Simulation summary

atomic N on B-precovered Mo(110) (23.2 B/nm²), 1.12 nm² cell; rev-vdW-DF2; shortest N–B bond length between adsorbate and surface 1.33 Å; shortest N–Mo bond length between adsorbate and surface 2.17 Å
wurtzite gallium mononitride (P6₃mc, hexagonal), Ga vacancy defect paired with H in an interstitial position, charge +1, spin 3/2, about Cs symmetry, nucleus: Ga with 4 N at 1.93 to 1.95 Å, 1.95 Å from the atom with the most spin, mean of 2 alike; DD-PBE0 on HSE06 geometries (remark: a state with opposed spins is lower; the ground state is unsure); nuclear quadrupole coupling constant (NQCC) of gallium-69 12.0 MHz; Voronoi atomic spin population ρ -0.002 electrons
single Ti adatom on a free-standing pristine 1H-WS₂ monolayer, where it lands; r2SCAN+rVV10 (remark: this method missed its lab check); absolute out-of-plane displacement from the sheet mid-plane 3.03 Å
neutral P atom interacting with a neutral Ag atom in vacuum, lowest electronic state found, classical scattering by the repulsive part of the potential, by centre-of-mass energy; scalar-relativistic Hartree-Fock (remark: not checked against measurements); MTCS at 100 eV 3.74 Å²; MTCS at 300 eV 2.34 Å²; MTCS at 1000 eV 1.21 Å²; MTCS at 3000 eV 0.583 Å²
gaseous Pt(CO)3(NMe3); PBE0-D3(BJ); central-atom-to-ligand Pt-C distance 1.912 Å; central-atom-to-ligand Pt-N distance 2.542 Å; IAO atomic charge at the Pt centre 0.66 e; q(Pt) of the central atom from Bader analysis 0.33 e
non-crystalline In-Zn oxide of metal composition In:Zn = 1:2, Zn atom (bonded to 4 O at 1.90 to 2.05 Å), defect-free, quenched sample 2; LAK on r2SCAN geometries (remark: such values missed their lab check; a learned potential made the glass); ⁶⁷Zn NMR quadrupolar coupling parameter C_Q -21.1 MHz
Al₄Zr₃C₆ (R-3m, rhombohedral), r2SCAN structure; GGA-PBEsol; ρ₀λ product along a (constant mean free path approximation) 23.9 ×10⁻¹⁶ Ω m²; ρ₀λ product along c (constant mean free path approximation) 240 ×10⁻¹⁶ Ω m²; ρ·λ (constant-MFP model, with ρ taken as 3/Tr σ) 34.1 ×10⁻¹⁶ Ω m²
gaseous GaFI2, name: fluorodiiodogallium; CCSD(T)//ωB97X-D3(BJ) (remark: not checked against measurements; probably a little low, as the bonds to iodine come out too short); VEA 0.70 eV; negative-ion vertical detachment energy 2.98 eV
dimerized Si(100) (2×1) with a monolayer of Cl, one on each dimer atom, C atom (in C4H10AlO; bonded to 3 H and C; one of 2 alike) of reacted AlMe2(OiPr) (split into C4H10AlClO (with Cl from the slab, with no bond to the surface) and CH3 (on Si)), coverage 0.85 per nm²; r2SCAN ΔSCF on r2SCAN+rVV10 geometries (remark: its lab check passed, but had no case like this; other products may be lower); C 1s binding energy (referenced to the vacuum level of the adsorbate-free surface, calibrated to one measured line) 289.43 eV
amorphous In-Ga oxide (In:Ga = 1:5), Ga atom (neighbours O at 1.83, 1.84 and 1.89 Å; nearest metal Ga at 2.82 Å; 3.1 Å from the defect) with the most spin in its sphere at an O vacancy holding one H (charge 0; as H on metal; the missing O was bonded to 3 Ga; nearest metals Ga at 1.8 Å, Ga at 2.0 Å, Ga at 2.7 Å, Ga at 3.1 Å and Ga at 3.4 Å); r²SCAN (remark: a learned potential made the glass; this form is never the stable one in HSE06); s-projected atomic spin population (PAW sphere) 0.141 electrons; p-orbital spin population in the atom's PAW sphere 0.113 electrons; on-site d spin population (PAW sphere) 0.006 electrons
non-crystalline Ga₂O₃, O atom (bonded to 3 Ga; 2.99 Å from the defect) at an O vacancy (charge 0; the missing O was bonded to 3 Ga; nearest metals Ga at 1.3 Å, Ga at 1.7 Å, Ga at 2.4 Å, Ga at 3.3 Å and Ga at 3.7 Å); r²SCAN (remark: not checked against measurements; a learned potential made the glass; with the core hole its sign may differ); O 1s binding energy shift without final-state effects, relative to the O average in the defect-free film -0.42 eV; initial-state chemical shift of the O 1s XPS binding energy from the same atom's defect-free value -0.02 eV
wurtzite CdS (P63mc), interstitial Si; r2SCAN+rVV10 with HSE06 band edges (remark: a further charge may be stable; a lower state may be missing); lowest thermodynamically stable charge state 0.00 e